First-principles data

GeSi5W3 in Fmm2, substitutional Nb on the W site (next to 3 Ge and 7 Si), 8.33% Nb doping by r2SCAN -> near-Fermi-level density of states (DOS, window half-width ≈ 0.4 eV) 0.168 states/eV per atom
CuI3 in P-1 by PBEsol -> near-Fermi-level density of states (DOS, window half-width ≈ 0.4 eV) 0.548 states/eV per atom
C4Ge3Si7 in P1 by LDA -> near-Fermi-level density of states (DOS, window half-width ≈ 0.4 eV) 0.145 states/eV per atom
CHfN2Nb2 in I4mm, substitutional F on the C site, 1 in every 5 substituted by r2SCAN -> near-Fermi-level density of states (DOS, window half-width ≈ 0.4 eV) 0.336 states/eV per atom
Ti2Zr2MoC5 in R3m by vdW-DF3-opt1 -> near-Fermi-level density of states (DOS, window half-width ≈ 0.4 eV) 0.275 states/eV per atom
Mo2Se7TeV2 in Cm by MS-B86bl -> near-Fermi-level density of states (DOS, window half-width ≈ 0.4 eV) 0.151 states/eV per atom, spin polarisation near the Fermi level -11.13 %, largest atomic spin magnetic moment 1.171 μ_B
CoFe6Mn in I4/mmm by PBEsol -> near-Fermi-level density of states (DOS, window half-width ≈ 0.4 eV) 1.057 states/eV per atom, spin polarisation near the Fermi level 32.39 %, largest atomic spin magnetic moment 2.234 μ_B
GeTe in C2/m by rVV10 -> near-Fermi-level density of states (DOS, window half-width ≈ 0.4 eV) 0.314 states/eV per atom
CdO in Fm-3m by PBEsol+D3(BJ) -> near-Fermi-level density of states (DOS, window half-width ≈ 0.4 eV) 0.284 states/eV per atom
Hg2CuTi-type CoGaMn2, substitutional Al on the Co site, 1 in every 8 substituted by N12 (remark: doubtful) -> near-Fermi-level density of states (DOS, window half-width ≈ 0.4 eV) 0.678 states/eV per atom, spin polarisation near the Fermi level 48.19 %, net spin magnetisation per cell 16.01 μ_B, largest atomic spin magnetic moment 2.418 μ_B
LuScMn4C4 in F222 by PBEsol -> near-Fermi-level density of states (DOS, window half-width ≈ 0.4 eV) 0.711 states/eV per atom
AlCoCu6 in Pmmm, substitutional Fe on the Co site, 1 in every 4 substituted by BEEF-vdW -> near-Fermi-level density of states (DOS, window half-width ≈ 0.4 eV) 0.510 states/eV per atom, spin polarisation near the Fermi level -2.43 %, net spin magnetisation per cell 0.776 μ_B, largest atomic spin magnetic moment 2.591 μ_B
Ag2CaGeSn in Cmcm by MS-PBEl -> near-Fermi-level density of states (DOS, window half-width ≈ 0.4 eV) 0.343 states/eV per atom
alpha-FeSi2, substitutional Rh on the Si site, 1 in every 16 substituted by LDA -> near-Fermi-level density of states (DOS, window half-width ≈ 0.4 eV) 0.435 states/eV per atom
Si3Y5 in P63/mcm, substitutional Nb on the Si site, 1 in every 12 substituted by r2SCAN-L -> near-Fermi-level density of states (DOS, window half-width ≈ 0.4 eV) 0.682 states/eV per atom
BBa2Ge2Ir2 in C2/m, neutral antisite Ge on the B sublattice, simulation box of 28 atoms by PBEsol -> near-Fermi-level density of states (DOS, window half-width ≈ 0.4 eV) 0.427 states/eV per atom
Ta3Nb2C2N3 in P3m1, Ru substituting for Ta (site 1 of 3), 1 in 12 by SOGGA11 -> near-Fermi-level density of states (DOS, window half-width ≈ 0.4 eV) 0.341 states/eV per atom
BaFe2Al9 in P6/mmm by PBEsol -> near-Fermi-level density of states (DOS, window half-width ≈ 0.4 eV) 0.597 states/eV per atom
PtNi3 in Cmmm by r2SCAN -> near-Fermi-level density of states (DOS, window half-width ≈ 0.4 eV) 1.128 states/eV per atom, spin polarisation near the Fermi level -73.39 %, largest atomic spin magnetic moment 0.875 μ_B
Sc2TiRh5B2 in P4/mbm, Se substituting for B, 1 in 8 by r2SCAN+SOC -> near-Fermi-level density of states (DOS, window half-width ≈ 0.4 eV) 0.317 states/eV per atom
PtNi3Si4 in P21/m, Sn substituting for Si (next to 6 Ni and 2 Si), 1 in 16 by r2SCAN+SOC -> near-Fermi-level density of states (DOS, window half-width ≈ 0.4 eV) 0.284 states/eV per atom
GaPtSr in P63/mmc by LDA -> near-Fermi-level density of states (DOS, window half-width ≈ 0.4 eV) 0.567 states/eV per atom
CoB in Cmcm by HSE06 -> near-Fermi-level density of states (DOS, window half-width ≈ 0.4 eV) 0.185 states/eV per atom
CCrMo2N2 in P-6m2 by r2SCAN -> near-Fermi-level density of states (DOS, window half-width ≈ 0.4 eV) 0.589 states/eV per atom
Mg3Al13 in Amm2, Cd substituting for Mg (next to 10 Al and 2 Mg), 1 in 6 by r2SCAN+rVV10 -> near-Fermi-level density of states (DOS, window half-width ≈ 0.4 eV) 0.323 states/eV per atom
2H-AgNiO2 in P63/mmc, neutral O monovacancy, simulation box of 32 atoms by PBEsol (remark: doubtful: the cell isn't fully relaxed) -> near-Fermi-level density of states (DOS, window half-width ≈ 0.4 eV) 0.481 states/eV per atom, spin polarisation near the Fermi level 3.04 %, net spin magnetisation per cell 2.434 μ_B, largest atomic spin magnetic moment 1.007 μ_B
Ag3O in P-31m by HSE06 -> near-Fermi-level density of states (DOS, window half-width ≈ 0.4 eV) 0.074 states/eV per atom
SrPtAs in I41md, Y substituting for Sr, 1 in 10 by HISS -> near-Fermi-level density of states (DOS, window half-width ≈ 0.4 eV) 0.289 states/eV per atom
CCrNNb in R3m, substitutional Sn on the Nb site, 1 in every 7 substituted by BEEF-vdW -> near-Fermi-level density of states (DOS, window half-width ≈ 0.4 eV) 0.365 states/eV per atom, spin polarisation near the Fermi level 10.68 %, net spin magnetisation per cell 14.78 μ_B, largest atomic spin magnetic moment 2.404 μ_B
Ta3ZnC2 in P63/mmc, Ti substituting for Ta (6-fold site), 1 in 24 by HSE12 -> near-Fermi-level density of states (DOS, window half-width ≈ 0.4 eV) 0.271 states/eV per atom
CaP2Pt4 in P42/mnm, neutral P monovacancy, simulation box of 28 atoms by r2SCAN -> near-Fermi-level density of states (DOS, window half-width ≈ 0.4 eV) 0.424 states/eV per atom
La2Sn2Sr in P4/mbm, substitutional Sb on the Sn site, 1 in every 12 substituted by vdW-DF-cx -> near-Fermi-level density of states (DOS, window half-width ≈ 0.4 eV) 0.817 states/eV per atom